Computed values

Within r²SCAN+rVV10//rev-vdW-DF2, SiH2I2 on EtCp-covered Co/Si-terminated CoSi(100) (1.9 EtCp per nm²) (surface cell area 1.56 nm²) (remark: the same calculation in rev-vdW-DF2 missed its lab check on clean surfaces; it may split as it lands; an adsorbate has partly split; an adsorbed state may be short-lived; the slab's lower magnetic state isn't used; the clean surface's cell may differ in width) is found to have a ΔE_ads relative to the clean surface (positive = weaker adsorption) of 0.18 eV.
Within r²SCAN+rVV10//rev-vdW-DF2, HCOO adsorbed on Rh(211) precovered with 1.7 (EtCp) per nm² (1.78 nm² cell) (remark: the same calculation in rev-vdW-DF2 missed its lab check on clean surfaces; the slab's lower magnetic state isn't used; the clean surface's cell may differ in width) is found to have a ΔE_ads relative to the clean surface (positive = weaker adsorption) of -0.12 eV.
Within r²SCAN+rVV10//rev-vdW-DF2, H2 adsorbed on Ru(10-15) precovered with 2.4 Me-amd per nm² (1.69 nm² cell, Me-amd: N,N'-dimethylacetamidinate) (remark: the same calculation in rev-vdW-DF2 missed its lab check on clean surfaces; an adsorbed state may be short-lived; it may split as it lands; the clean surface's cell may differ in width) is found to have a ΔE_ads relative to the clean surface (positive = weaker adsorption) of 0.17 eV.
Within rev-vdW-DF2, Ni(dmap)2 adsorbed on Ni/Si-terminated NiSi(111) precovered with 3.9 I per nm² (1.54 nm² cell, dmap: 1-dimethylamino-2-propoxide) (remark: this method missed its lab check on clean surfaces; an adsorbed state may be short-lived) is found to have a ΔE_ads relative to the clean surface (positive = weaker adsorption) of 0.84 eV.
Within optB88-vdW//rev-vdW-DF2, Al(CH3)3 on I-precovered Mo(110) (5.3 I/nm²) (surface cell area 1.12 nm²) (remark: the same calculation in rev-vdW-DF2 missed its lab check on clean surfaces; an adsorbed state may be short-lived; it binds differently on the clean surface) is found to have a ΔE_ads relative to the clean surface (positive = weaker adsorption) of 1.16 eV.
(CH3)3CNH2 adsorbed on Ir(111) precovered with 1.9 hfac per nm² (1.61 nm² cell, hfac: hexafluoroacetylacetonate) was studied in r²SCAN+rVV10//rev-vdW-DF2 (remark: the same calculation in rev-vdW-DF2 missed its lab check on clean surfaces; the clean surface's cell may differ in width), where its ΔE_ads relative to the clean surface (positive = weaker adsorption) equals -0.54 eV.
Within r²SCAN+rVV10//rev-vdW-DF2, SiH2I2 on Si-terminated CoSi2(111) with 0.7 iPr-DAD nm⁻² preadsorbed (1.49 nm² cell, iPr-dad: 1,4-diisopropyl-1,4-diazabutadiene) (remark: the same calculation in rev-vdW-DF2 missed its lab check on clean surfaces; the clean surface's cell may differ in width) is found to have a ΔE_ads relative to the clean surface (positive = weaker adsorption) of -0.13 eV.
SiH2I2 adsorbed on Si-terminated tetragonal WSi2(112) precovered with 12.9 O per nm² (1.24 nm² cell) was studied in optB88-vdW//rev-vdW-DF2 (remark: the same calculation in rev-vdW-DF2 missed its lab check on clean surfaces; the surface itself rearranges; it may split as it lands; may include a further rebuilding of the surface; it binds differently on the clean surface), where its ΔE_ads relative to the clean surface (positive = weaker adsorption) equals -0.27 eV.